Calculated properties

gaseous NFCl, name: chlorofluoronitrogen by binary-encounter-Bethe (BEB) theory on G0W0 levels//ωB97X-D3(BJ) (remark: not checked against measurements) -> total electron-impact ionization cross section at 100 eV 5.89 Å², total electron-impact ionization cross section at 200 eV 5.01 Å², total electron-impact ionization cross section at 500 eV 3.10 Å², total electron-impact ionization cross section at 1000 eV 1.92 Å²
gaseous ZrF4(C2H4), name: (ethylene)tetrafluorozirconium by binary-encounter-Bethe (BEB) theory on G0W0 levels//ωB97X-D3(BJ) (remark: not checked against measurements) -> total electron-impact ionization cross section at 100 eV 13.4 Å², total electron-impact ionization cross section at 200 eV 11.8 Å², total electron-impact ionization cross section at 500 eV 7.55 Å², total electron-impact ionization cross section at 1000 eV 4.74 Å²
gaseous PdF(hfac), name: fluoro(hexafluoroacetylacetonato)palladium by binary-encounter-Bethe (BEB) theory on G0W0 levels//ωB97X-D3(BJ) (remark: not checked against measurements) -> total electron-impact ionization cross section at 100 eV 24.3 Å², total electron-impact ionization cross section at 200 eV 21.9 Å², total electron-impact ionization cross section at 500 eV 14.2 Å², total electron-impact ionization cross section at 1000 eV 9.02 Å²